First-principles data

Compound & Space group & Theory & Result \\
\hline
vanadium dioxide (VO$_{2}$) & P6$_{3}$/mmc & r²SCAN+U & largest atomic moment 0.83 μB; magnetisation 0.14 T; size of the spin polarisation at Fermi level 100 %; lead of parallel spins over the best other order 47 meV per magnetic atom \\
CoFe$_{2}$Sc & R-3m & PBE & largest atomic moment 2.13 μB; magnetisation 1.07 T; size of the spin polarisation at Fermi level 17 %; lead of parallel spins over the best other order 75 meV per magnetic atom \\
Al$_{4}$CePt$_{4}$ & P4/nmm & r2SCAN & largest atomic moment 0.96 μB; magnetisation 0.00 T; size of the spin polarisation at Fermi level 0.0 %; lead of parallel spins over the best other order -9 meV per magnetic atom \\
Sr4HfRu3O12 & P21/c & r2SCAN & largest atomic moment 1.13 μB; magnetisation 0.28 T; lead of parallel spins over the best other order 48 meV per magnetic atom \\
VMoF6 & Fm-3m & r2SCAN & largest atomic moment 1.62 μB; magnetisation 0.00 T \\
rutile-type vanadium(II) fluoride & - & r²SCAN+rVV10 & largest atomic moment 2.24 μB; magnetisation 0.00 T; lead of parallel spins over the best other order -8 meV per magnetic atom \\
cobalt tetrafluoride (CoF$_{4}$) & I-43m & r²SCAN+U & largest atomic moment 3.18 μB; magnetisation 0.74 T; lead of parallel spins over the best other order 7 meV per magnetic atom \\
B$_{6}$S$_{6}$V$_{7}$ & R-3 & PBE & largest atomic moment 1.57 μB; magnetisation 0.10 T; size of the spin polarisation at Fermi level 31 %; lead of parallel spins over the best other order 9 meV per magnetic atom \\